We ran transition-state theory on rev-vdW-DF2//r2SCAN+rVV10 on methanesulfonic acid adsorbed on bare molybdenum(110) (1.12 nm² cell, gas at 10 Pa) (remark: this method missed its lab check on desorption; a lower, reacted state exists) and found that its log10(θ) at adsorption-desorption equilibrium for the intact molecule, 250 °C, reactions ignored is -3.6.

When bis(cyclopentadienyl)ruthenium adsorbed on a full inhibitor layer of butylphosphonic acid (bound by BuPO3H2 → PC4H10O3* + ½ H2; 5.7 per nm²), less one molecule per cell, on bare ruthenium(0001) (1.57 nm² cell, gas at 10 Pa) is calculated with transition-state theory on r2SCAN+rVV10 (remark: not checked against measurements; the reference layer relaxed to a lower form; with estimated vibrations), the log10(θ) at adsorption-desorption equilibrium for the intact molecule, 250 °C, reactions ignored is -8.1.

We ran transition-state theory on HSE06-D3(BJ)//r2SCAN+rVV10 on RuO4 adsorbed on a full inhibitor layer of methanesulfonic acid (bound by MeSO3H + OH* → CH3SO3* + H2O; 0.7 per nm²) on methylated amorphous SiO2 (a model of SiOCH), with 2.8 Si-CH3 and 1.4 OH per nm² (1.45 nm² cell, gas at 10 Pa) (remark: not checked against measurements; one patch of a glass that a learned potential made; the slab may have a lower form; with estimated vibrations) and found that its log10(θ) at adsorption-desorption equilibrium for the intact molecule, 250 °C, reactions ignored is -6.2.

When (cyclopentadienyl)trimethoxohafnium adsorbed on bare tungsten(110) (1.13 nm² cell, gas at 10 Pa) is calculated with transition-state theory on optB88-vdW//r2SCAN+rVV10 (remark: not checked against measurements), the log10(θ) at adsorption-desorption equilibrium for the intact molecule, 250 °C, reactions ignored is 0.0.

We ran transition-state theory on r2SCAN+rVV10 on butyltrihydroxysilane adsorbed on amorphous Si3N4 with 4.3 NH2 and 4.3 NH per nm² (1.16 nm² cell, gas at 10 Pa) (remark: not checked against measurements; one patch of a glass that a learned potential made; the slab has a lower form) and found that its log10(θ) at adsorption-desorption equilibrium for the intact molecule, 250 °C, reactions ignored is -2.9.

When MoO2Cl2 adsorbed on a full inhibitor layer of butylphosphonic acid (bound by BuPO3H2 + OH* → PC4H10O3* + H2O; 5.4 per nm²) on amorphous Al2O3 with 7.2 OH/nm² (1.11 nm² cell, gas at 10 Pa) is calculated with transition-state theory on rev-vdW-DF2//r2SCAN+rVV10 (remark: not checked against measurements; one patch of a glass that a learned potential made; the reference layer relaxed to a lower form; the slab has a lower form; with estimated vibrations), the log10(θ) at adsorption-desorption equilibrium for the intact molecule, 400 °C, reactions ignored is -11.0.

When MoCl5 adsorbed on a full inhibitor layer of acetylacetone (enol) (bound by Hacac → C5H7O2* + ½ H2; 3.4 per nm²), less one molecule per cell, on TiN (100), bare (1.78 nm² cell, gas at 10 Pa) is calculated with transition-state theory on rev-vdW-DF2//r2SCAN+rVV10 (remark: not checked against measurements; with estimated vibrations), the log10(θ) at adsorption-desorption equilibrium for the intact molecule, 400 °C, reactions ignored is 0.0.

We ran transition-state theory on rev-vdW-DF2//r2SCAN+rVV10 on tricarbonyl(trimethylenemethane)ruthenium adsorbed on a full inhibitor layer of aniline (bound by aniline → C6H6N* + ½ H2; 5.4 per nm²), less one molecule per cell, on bare copper(111) (1.48 nm² cell, gas at 10 Pa) (remark: not checked against measurements; with estimated vibrations) and found that its log10(θ) at adsorption-desorption equilibrium for the intact molecule, 250 °C, reactions ignored is -10.4.

We ran transition-state theory on optB88-vdW//r2SCAN+rVV10 on MoO2Cl2 adsorbed on hydroxylated monoclinic HfO2(-111) slab with a terminal OH density of 2.3 nm⁻² and a bridging OH density of 2.3 nm⁻² (1.31 nm² cell, gas at 10 Pa) (remark: not checked against measurements) and found that its log10(θ) at adsorption-desorption equilibrium for the intact molecule, 250 °C, reactions ignored is 0.0.